Computed values

GGA-PBE run on ordered Ge₀.₅Sn₀.₅Cl₂, two-dimensional (2D) nanosheet finished: electron affinity χ = 4.45 eV